First-principles data

Crystal; Case; Functional; Remark; Result
elementary step CH3CHNC(CH3)NC(CH2)CH3* → CH3C(CH2)NC(CH3)NCCH3* + H* on the Ni-terminated (100) surface of δ-Ni2Si (axes b < a < c); -; harmonic transition-state theory on r2SCAN+rVV10//rev-vdW-DF2; the same calculation in rev-vdW-DF2 missed its lab check on barriers; "log10 of the forward rate constant in s⁻¹ (200 °C) 4.8; log10 of the forward rate constant in s⁻¹ (300 °C) 6.4; log10 of the forward rate constant in s⁻¹ (400 °C) 7.5; log10 of the backward rate constant in s⁻¹ (300 °C, per site at unit coverages) 8.5; log10 of the reaction probability per collision from the gas (300 °C) 0.0"
surface reaction CH3CHOH_ads → CH2CHOH_ads + H_ads on single-crystal Ir(111); -; harmonic transition-state theory on r2SCAN+rVV10//rev-vdW-DF2; the same calculation in rev-vdW-DF2 missed its lab check on barriers; "log10 of the forward rate constant in s⁻¹ (200 °C) 8.2; log10 of the forward rate constant in s⁻¹ (300 °C) 9.0; log10 of the forward rate constant in s⁻¹ (400 °C) 9.5; log10 of the backward rate constant in s⁻¹ (300 °C, per site at unit coverages) 6.0"
*CH3CH2CH2CH → *CH3CH2CH2C + *H on Mo3Si(110) (Si-terminated); -; harmonic transition-state theory on r2SCAN+rVV10//rev-vdW-DF2; the same calculation in rev-vdW-DF2 missed its lab check on barriers; "log10 of the forward rate constant in s⁻¹ (200 °C) 9.5; log10 of the forward rate constant in s⁻¹ (300 °C) 10.1; log10 of the forward rate constant in s⁻¹ (400 °C) 10.6; log10 of the backward rate constant in s⁻¹ (300 °C, per site at unit coverages) 11.2"
Cl atom transfer from adsorbed SiHCl3 to the Si-terminated C54-TiSi2(111) surface, leaving SiHCl2*; -; harmonic transition-state theory on r2SCAN+rVV10//rev-vdW-DF2; "the same calculation in rev-vdW-DF2 missed its lab check on barriers; an adsorbed state has a lower form, perhaps behind a barrier; a pose with a barely broken bond is lower; a lower path, on which other bonds change too, may exist"; "log10 of the forward rate constant in s⁻¹ (200 °C) 4.6; log10 of the forward rate constant in s⁻¹ (300 °C) 5.9; log10 of the forward rate constant in s⁻¹ (400 °C) 6.8"
*AlH(CH3)Br → *AlH(CH3) + *Br on Al3Ti(110) (Al-terminated); -; harmonic transition-state theory on r2SCAN+rVV10//rev-vdW-DF2; the same calculation in rev-vdW-DF2 missed its lab check on barriers; "log10 of the forward rate constant in s⁻¹ (200 °C) 11.1; log10 of the forward rate constant in s⁻¹ (300 °C) 11.4; log10 of the forward rate constant in s⁻¹ (400 °C) 11.6; log10 of the backward rate constant in s⁻¹ (300 °C, per site at unit coverages) 12.4; log10 of the reaction probability per collision from the gas (300 °C) 0.0"
surface reaction CH2CHCHCO_ads → CHCHCHCO_ads + H_ads on single-crystal Ru(0001); -; harmonic transition-state theory on RPBE//rev-vdW-DF2; -; "log10 of the forward rate constant in s⁻¹ (200 °C) 8.7; log10 of the forward rate constant in s⁻¹ (300 °C) 9.4; log10 of the forward rate constant in s⁻¹ (400 °C) 9.9; log10 of the backward rate constant in s⁻¹ (300 °C, per site at unit coverages) 6.3; log10 of the reaction probability per collision from the gas (300 °C) 0.0"
decomposition of surface-bound Rh(CH3NC(CH3)NCH2) to adsorbed Rh and adsorbed CH3NC(CH3)NCH2 on rhodium (111); -; harmonic transition-state theory on RPBE//rev-vdW-DF2; -; "log10 of the forward rate constant in s⁻¹ (200 °C) 10.6; log10 of the forward rate constant in s⁻¹ (300 °C) 11.1; log10 of the forward rate constant in s⁻¹ (400 °C) 11.4; log10 of the backward rate constant in s⁻¹ (300 °C, per site at unit coverages) 8.3"
reaction of adsorbed MoO(OH)Cl2 with adsorbed H to produce adsorbed MoOCl2 and H2O on the Mo/N-terminated (001) surface of β-Mo2N; -; harmonic transition-state theory on RPBE//rev-vdW-DF2; -; "log10 of the forward rate constant in s⁻¹ (200 °C, per site at unit coverages) -6.7; log10 of the forward rate constant in s⁻¹ (300 °C, per site at unit coverages) -3.0; log10 of the forward rate constant in s⁻¹ (400 °C, per site at unit coverages) -0.4; log10 of the backward rate constant in s⁻¹ (300 °C, per site at unit coverages) 8.1"
CH3Cl* → CH3* + Cl* on N/Ti-terminated TiN(100); -; harmonic transition-state theory on r2SCAN+rVV10//rev-vdW-DF2; "the same calculation in rev-vdW-DF2 missed its lab check on barriers; a structure isn't fully relaxed"; "log10 of the forward rate constant in s⁻¹ (200 °C) 13.0; log10 of the forward rate constant in s⁻¹ (300 °C) 13.1; log10 of the forward rate constant in s⁻¹ (400 °C) 13.1; log10 of the backward rate constant in s⁻¹ (300 °C, per site at unit coverages) -3.8; log10 of the reaction probability per collision from the gas (300 °C) 0.0"
SiH2CH3* dissociation to SiHCH3* + H* over Si-terminated TiSi(210) (lattice constants b < c < a); -; harmonic transition-state theory on RPBE//rev-vdW-DF2; -; "log10 of the forward rate constant in s⁻¹ (200 °C) 10.8; log10 of the forward rate constant in s⁻¹ (300 °C) 11.3; log10 of the forward rate constant in s⁻¹ (400 °C) 11.6; log10 of the backward rate constant in s⁻¹ (300 °C, per site at unit coverages) 12.4"
reaction cyclo[CH(Si)CHCHCHCH]* → (Cp)* + Si* on Si-terminated MnP-type RhSi(011) (axes b < a < c); -; harmonic transition-state theory on optB88-vdW//rev-vdW-DF2; the same calculation in rev-vdW-DF2 missed its lab check on barriers; "log10 of the forward rate constant in s⁻¹ (200 °C) 9.3; log10 of the forward rate constant in s⁻¹ (300 °C) 10.1; log10 of the forward rate constant in s⁻¹ (400 °C) 10.6; log10 of the backward rate constant in s⁻¹ (300 °C, per site at unit coverages) 8.0"
chain-breaking step C6* → CCCC* + C2* on the Al/Ir-terminated IrAl(110) slab; chain-C6: a chain of bare carbon atoms; harmonic transition-state theory on rev-vdW-DF2; this method missed its lab check on barriers; "log10 of the forward rate constant in s⁻¹ (200 °C) -0.6; log10 of the forward rate constant in s⁻¹ (300 °C) 1.7; log10 of the forward rate constant in s⁻¹ (400 °C) 3.3; log10 of the backward rate constant in s⁻¹ (300 °C, per site at unit coverages) 0.2"
splitting of chemisorbed CH3C(O)CHC(CH2)O into adsorbed CH3CCHC(CH2)O and an oxygen adatom on Al-terminated θ-CuAl2(001); -; harmonic transition-state theory on r2SCAN+rVV10//rev-vdW-DF2; the same calculation in rev-vdW-DF2 missed its lab check on barriers; "log10 of the forward rate constant in s⁻¹ (200 °C) 10.6; log10 of the forward rate constant in s⁻¹ (300 °C) 11.1; log10 of the forward rate constant in s⁻¹ (400 °C) 11.5; log10 of the backward rate constant in s⁻¹ (300 °C, per site at unit coverages) 0.2"
the reaction CH2C* → CHC* + H* on Al-terminated RuAl(100); -; harmonic transition-state theory on rev-vdW-DF2; this method missed its lab check on barriers; "log10 of the forward rate constant in s⁻¹ (200 °C) 5.6; log10 of the forward rate constant in s⁻¹ (300 °C) 6.8; log10 of the forward rate constant in s⁻¹ (400 °C) 7.7; log10 of the backward rate constant in s⁻¹ (300 °C, per site at unit coverages) 7.1"
CHC(a) → CH(a) + C(a), CoSi2(110), Co/Si termination; -; harmonic transition-state theory on rev-vdW-DF2; this method missed its lab check on barriers; "log10 of the forward rate constant in s⁻¹ (200 °C) -4.8; log10 of the forward rate constant in s⁻¹ (300 °C) -1.7; log10 of the forward rate constant in s⁻¹ (400 °C) 0.5; log10 of the backward rate constant in s⁻¹ (300 °C, per site at unit coverages) 0.0"
the reaction CHOH* → CH* + OH* on Si-terminated IrSi(011) (axes b < a < c); -; harmonic transition-state theory on optB88-vdW//rev-vdW-DF2; the same calculation in rev-vdW-DF2 missed its lab check on barriers; "log10 of the forward rate constant in s⁻¹ (200 °C) 12.4; log10 of the forward rate constant in s⁻¹ (300 °C) 12.4; log10 of the forward rate constant in s⁻¹ (400 °C) 12.4; log10 of the backward rate constant in s⁻¹ (300 °C, per site at unit coverages) 5.0"
the reaction Ru(Me-amd)(CO)* → Ru(Me-amd)* + CO* on Ru/Si-terminated CsCl-type RuSi(110); Me-amd: N,N'-dimethylacetamidinate; harmonic transition-state theory on rev-vdW-DF2; this method missed its lab check on barriers; "log10 of the forward rate constant in s⁻¹ (200 °C) 3.0; log10 of the forward rate constant in s⁻¹ (300 °C) 4.6; log10 of the forward rate constant in s⁻¹ (400 °C) 5.8; log10 of the backward rate constant in s⁻¹ (300 °C, per site at unit coverages) 8.7"
scission of surface-bound CH3C(C)CH into surface-bound CH3CC and CH on the Al/Co termination of CoAl(110); -; harmonic transition-state theory on RPBE//rev-vdW-DF2; -; "log10 of the forward rate constant in s⁻¹ (200 °C) 6.7; log10 of the forward rate constant in s⁻¹ (300 °C) 7.8; log10 of the forward rate constant in s⁻¹ (400 °C) 8.6; log10 of the backward rate constant in s⁻¹ (300 °C, per site at unit coverages) 1.5"
decomposition of AlI3* to AlI2* + I* on the Al/Ni termination of NiAl(110) in the presence of preadsorbed aluminum (12.8 atoms/nm²); 0.94 nm² of surface per periodic cell; harmonic transition-state theory on r2SCAN+rVV10//rev-vdW-DF2; "the same calculation in rev-vdW-DF2 missed its lab check on clean surfaces' barriers; may be too fast, as any rise to the separated fragments isn't counted"; "log10 of the forward rate constant in s⁻¹ (200 °C) 9.1; log10 of the forward rate constant in s⁻¹ (300 °C) 9.8; log10 of the forward rate constant in s⁻¹ (400 °C) 10.2; log10 of the reaction probability per collision from the gas (300 °C) 0.0"
Al(CH3CH(CH3)O)Cl(ads) → Al(CH3CH(CH3)O)(ads) + Cl(ads) on γ-TiAl(110) (Al termination); -; harmonic transition-state theory on optB88-vdW//rev-vdW-DF2; the same calculation in rev-vdW-DF2 missed its lab check on barriers; "log10 of the forward rate constant in s⁻¹ (200 °C) 4.0; log10 of the forward rate constant in s⁻¹ (300 °C) 5.7; log10 of the forward rate constant in s⁻¹ (400 °C) 6.8; log10 of the backward rate constant in s⁻¹ (300 °C, per site at unit coverages) 12.3"
reaction MoCp(CO)2(NO)* → MoCp(CO)(NO)* + CO* on Mo(110) precovered with 1.7 (Cp) per nm²; 1.75 nm² of surface per periodic cell; harmonic transition-state theory on r2SCAN+rVV10//rev-vdW-DF2; "the same calculation in rev-vdW-DF2 missed its lab check on clean surfaces' barriers; an adsorbed state may be short-lived; it may split as it lands; may be too fast, as any rise to the separated fragments isn't counted"; "log10 of the forward rate constant in s⁻¹ (200 °C) 8.1; log10 of the forward rate constant in s⁻¹ (300 °C) 9.0; log10 of the forward rate constant in s⁻¹ (400 °C) 9.6"
the reaction SiHI* → SiH* + I* on Mo/Si-terminated tetragonal MoSi2(110); -; harmonic transition-state theory on RPBE//rev-vdW-DF2; the saddle is mainly another motion than the bond's breaking; "log10 of the forward rate constant in s⁻¹ (200 °C) 10.9; log10 of the forward rate constant in s⁻¹ (300 °C) 11.2; log10 of the forward rate constant in s⁻¹ (400 °C) 11.3; log10 of the backward rate constant in s⁻¹ (300 °C, per site at unit coverages) 6.4"
SiH2Br2(ads) → SiHBr2(ads) + H(ads) on Si-terminated tetragonal WSi2(112); -; harmonic transition-state theory on r2SCAN+rVV10//rev-vdW-DF2; the same calculation in rev-vdW-DF2 missed its lab check on barriers; "log10 of the forward rate constant in s⁻¹ (200 °C) 7.6; log10 of the forward rate constant in s⁻¹ (300 °C) 8.4; log10 of the forward rate constant in s⁻¹ (400 °C) 9.0; log10 of the backward rate constant in s⁻¹ (300 °C, per site at unit coverages) -3.9; log10 of the reaction probability per collision from the gas (300 °C) -4.1"
surface reaction CH3CH_ads → CH2CH_ads + H_ads on single-crystal W(110); -; harmonic transition-state theory on RPBE//rev-vdW-DF2; -; "log10 of the forward rate constant in s⁻¹ (200 °C) 11.7; log10 of the forward rate constant in s⁻¹ (300 °C) 11.9; log10 of the forward rate constant in s⁻¹ (400 °C) 12.1; log10 of the backward rate constant in s⁻¹ (300 °C, per site at unit coverages) 4.7"